PbS (space group No. 62) by r2SCAN+rVV10 → in-plane effective electron mass m*_e,∥ 0.21 m_0, electron DOS effective mass 0.52 m_0, effective density of states for electrons at T = 300 K 9.3e+18 cm^-3, energy of the next conduction band above the lowest one 0.40 eV, hole mass 0.38 m_0, hole eff. mass (in-plane) 0.28 m_0 [experimental value: PbS (Fm-3m): hole mass = 0.1 m_e (approximate)]
Zr2Te4O11Br2 (space group No. 2) by r2SCAN+rVV10 → in-plane effective electron mass m*_e,∥ 2.1 m_0, electron DOS effective mass 3.6 m_0, effective density of states for electrons at T = 300 K 1.7e+20 cm^-3, energy of the next conduction band above the lowest one 0.07 eV, hole mass 0.80 m_0, hole eff. mass (in-plane) 0.72 m_0
LiGa(NH2)4 (space group No. 4) by r2SCAN+rVV10 → in-plane effective electron mass m*_e,∥ 0.45 m_0, electron DOS effective mass 0.46 m_0, effective density of states for electrons at T = 300 K 7.8e+18 cm^-3, energy of the next conduction band above the lowest one 2.26 eV, hole mass 2.7 m_0, hole eff. mass (in-plane) 2.4 m_0
GdMnCl6 (space group No. 5) by r2SCAN+U+rVV10 → in-plane effective electron mass m*_e,∥ 3.6 m_0, electron DOS effective mass 2.5 m_0, effective density of states for electrons at T = 300 K 1e+20 cm^-3, energy of the next same-spin conduction band above the lowest conduction band 2.75 eV, opposite-spin CB edge relative to the overall CB minimum 2.68 eV, hole mass 2.0 m_0
SnVBr4 (space group No. 10) by r2SCAN+U+rVV10 → in-plane effective electron mass m*_e,∥ 0.75 m_0, electron DOS effective mass 1.5 m_0, effective density of states for electrons at T = 300 K 4.5e+19 cm^-3, energy of the next same-spin conduction band above the lowest conduction band 0.46 eV, opposite-spin CB edge relative to the overall CB minimum 0.05 eV, hole mass 2.1 m_0
LaYBr6 (space group No. 12) by r2SCAN+rVV10 → in-plane effective electron mass m*_e,∥ 2.5 m_0, electron DOS effective mass 1.8 m_0, effective density of states for electrons at T = 300 K 6.3e+19 cm^-3, energy of the next conduction band above the lowest one 0.17 eV, hole mass 2.9 m_0, hole eff. mass (in-plane) 2.5 m_0
RhAt3 (space group C2/m) by r2SCAN+rVV10 → in-plane effective electron mass m*_e,∥ 1.1 m_0, electron DOS effective mass 1.2 m_0, effective density of states for electrons at T = 300 K 3.4e+19 cm^-3, energy of the next conduction band above the lowest one 0.11 eV, hole mass 1.9 m_0, hole eff. mass (in-plane) 2.3 m_0
C14H12CdN8S2 (space group No. 2) by r2SCAN+rVV10 → in-plane effective electron mass m*_e,∥ 7.2 m_0, electron DOS effective mass 8.1 m_0, effective density of states for electrons at T = 300 K 5.8e+20 cm^-3, energy of the next conduction band above the lowest one 0.69 eV, hole mass 49 m_0, hole eff. mass (in-plane) 35 m_0
K(H2SeO3)(HSeO3) (space group No. 14) by r2SCAN+rVV10 → in-plane effective electron mass m*_e,∥ 2.2 m_0, electron DOS effective mass 3.6 m_0, effective density of states for electrons at T = 300 K 1.7e+20 cm^-3, energy of the next conduction band above the lowest one 0.00 eV, hole mass 10 m_0, hole eff. mass (in-plane) 8.3 m_0
HoSI (space group No. 59) by r2SCAN+rVV10 → in-plane effective electron mass m*_e,∥ 0.71 m_0, electron DOS effective mass 1.2 m_0, effective density of states for electrons at T = 300 K 3.3e+19 cm^-3, energy of the next conduction band above the lowest one 0.18 eV, hole mass 0.88 m_0, hole eff. mass (in-plane) 0.93 m_0
HoBiBr6 (space group C2) by r2SCAN+rVV10 → in-plane effective electron mass m*_e,∥ 2.5 m_0, electron DOS effective mass 6.4 m_0, effective density of states for electrons at T = 300 K 4.1e+20 cm^-3, energy of the next conduction band above the lowest one 0.04 eV, hole mass 1.9 m_0, hole eff. mass (in-plane) 1.8 m_0
YBiCl6 (space group No. 5) by r2SCAN+rVV10 → in-plane effective electron mass m*_e,∥ 5.1 m_0, electron DOS effective mass 7.0 m_0, effective density of states for electrons at T = 300 K 4.7e+20 cm^-3, energy of the next conduction band above the lowest one 0.15 eV, hole mass 3.4 m_0, hole eff. mass (in-plane) 3.7 m_0